GeSiC2 (Pmc21, No. 26), (100) facet by r2SCAN -> E_surf 2.57 J m-2
CsCuO (Cmcm, No. 63), temperature: 300 by Boltzmann equation in r2SCAN+U -> κ_l,avg (300 K, phonon BTE, r2SCAN+U) 1.39 W/m-K, smallest principal value of the lattice thermal conductivity tensor at 300 K from the Boltzmann transport equation with r²SCAN+U 0.79 W/m-K, κ_L,max/κ_L,min at 300 K from the r²SCAN+U phonon BTE 2.84, mean fractional linewidth ⟨Γ/ω⟩ at T = 300 K from the r2SCAN+U phonon Boltzmann equation 5.63 %, relative contribution of phonon coherences to the lattice thermal conductivity at 300 K (BTE, r2SCAN+U) 8.06 %
TlBaLaSi3O9 (P-1) by r2SCAN (remark: without LO-TO splitting) -> highest phonon wavenumber at q = 0 (without LO–TO splitting) 1018 1/cm
HfZrN2 (P63/mmc), (10-12) surface by r2SCAN -> electron work function 3.56 eV
GaNb4N3 (P63/mmc, No. 194) by r2SCAN -> magnetic moment per atom 0.00 μB per atom
HfTaAu (P4/nmm, No. 129) by r2SCAN -> bulk modulus 167 GPa
As2O2S (P21/c, No. 14) by r2SCAN+rVV10 -> shear modulus μ 16 GPa, tensile modulus 39 GPa
Co2Fe5S8 (P-42m, No. 111) by r2SCAN -> site magnetic moment (max.) 3.39 μ_B, net magnetization 0.16 T, magnitude of the spin polarisation of the Fermi-level density of states 96 %, E(lowest non-FM order) − E(FM) -278 meV per magnetic atom
FeSeS (Pbca, No. 61) by r2SCAN+rVV10 -> ΔH_f -0.43 eV atom⁻¹
HfPd4Al (I4/mmm), spin-orbit: if heavy by the Boltzmann equation for a metal (r2SCAN, scaled by Ziman's formula, with PBEsol's spin-orbit correction) -> phonon contribution to the resistivity at 77 K from Ziman's formula with the r2SCAN functional and any spin-orbit coupling (SOC) correction 2.68 μΩ-cm
BeSiS3 (C2221, No. 20) by r2SCAN+rVV10 -> volume per atom 18.0 Å^3/atom
PmPd5P (P4/mmm, No. 123) by a learned potential, Reuss's bound at 300 K, on a structure that the potential relaxed and DFT didn't -> MLIP-predicted bulk modulus (Reuss average) at 300 K 150.1 GPa
BaIn2P2 (P63/mmc) by G0W0@r2SCAN (with r2SCAN's spin-orbit coupling added) -> calculated minimum direct band gap (G0W0+SOC) 0.84 eV, calculated G₀W₀+SOC gap difference E_g(direct) − E_g(fundamental) 0.00 eV
ZnAlBiTe (R3m, No. 160) by r2SCAN+rVV10 -> bulk modulus 48 GPa
Ca3Pd (Pnma) by r2SCAN, for the best-conducting or the mean polarisation (remark: above a zero of ε1 at 5.30 eV that is too damped to count) -> lowest plasmon energy for the electric field along the most conductive direction or averaged over directions 8.96 eV
V2GaC (P63/mmc, No. 194) by r2SCAN -> magnetic moment per atom 0.00 μB per atom